First-principles data

Formula	Symmetry	Method	Remark	Formation energy [eV/atom]	experiment
In2Sc2Zr	I4/mmm	SevenNet-l3i5 (machine-learned potential)	-	-0.17	-
Sc3Ni2Ga	P4/mmm, #123	vdW-DF-cx	doubtful: it includes the strain energy of another functional's geometry	-0.57	-
Hf3AgCu2	P4/mmm, #123	SevenNet-l3i5 (machine-learned potential)	-	-0.07	-
ordered Ta0.5Nb1.5Au	Amm2, #38	r2SCAN+D3(BJ)-ATM+SOC	-	-0.17	-
Sc2GeSe4	R-3m, #166	PET-OMat-S+D3(BJ) (machine-learned potential)	-	-0.64	-
HgGa4P4S	R3m, #160	SCAN	doubtful: it includes the strain energy of another functional's geometry	-0.41	-
LaAg5	F-43m, #216	vdW-DF	-	-0.20	-
B6Si	R-3m, #166	RPA@r2SCAN	-	0.03	B6Si (phase not stated): formation enthalpy = -122 kJ/mol
CsYSeTe	R3m, #160	r²SCAN	-	-1.84	-
HgAsAlSeTe3	P1, #1	PET-OMAD-S (machine-learned potential)	-	-0.15	-
Lu3AsS2	P-3m1, #164	rev-vdW-DF2	-	-1.89	-
LiNbOsGe	F-43m, #216	RPA@r2SCAN	-	-0.38	-
Na2SrO2	P-3m1, #164	SevenNet-l3i5 (machine-learned potential)	-	-1.81	-
Zr3SSeTe4	P3m1	rVV10	-	-1.06	-
Cs3PS3	R3m	LDA	doubtful: it includes the strain energy of another functional's geometry	-1.06	-
TaAu2	P6/mmm, #191	PET-OMAD-S (machine-learned potential)	-	-0.12	-
MgHg3TeSe3	Cm, #8	r²SCAN	-	-0.50	-
TaRu3Si2	P4/mmm, #123	GGA-PBEsol	-	-0.61	-
MgAu5	P-62m, #189	PET-OMat-S (machine-learned potential)	-	-0.28	-
Pb2GeSiO8	C2/m, #12	r2SCAN+rVV10	-	-1.57	-
YScOSe2	P4/nmm	HSE	-	-2.56	-
ZrWB4	Immm, #71	HSE	-	-0.61	-
Sc6Ir3NiPd2	Cmmm, #65	r²SCAN	-	-0.96	-
LaYAuPd	F-43m, #216	PET-OMat-S (machine-learned potential)	-	-0.79	-
Hf3VC4	Pmmm	PET-OMat-S (machine-learned potential)	-	-0.79	-
β-tin(IV) nitride	-	r²SCAN	doubtful: two programs disagree under PBEsol	0.21	-
LuCuSn	P63/mmc, #194	GGA-PBEsol	-	-0.53	-
K2HgSe2	I4/mmm	r²SCAN	-	-1.00	-
Ca6Bi3IBr2	C2/m, #12	HSE	-	-1.38	-
In2Ga2AlP5	I-4m2, #119	GGA-PBEsol	-	-0.34	-
Sn3GeS6Se2	P3m1, #156	rVV10	-	-0.37	-
Mg2Sn2Se3Te	Cm, #8	AM05	-	-0.73	-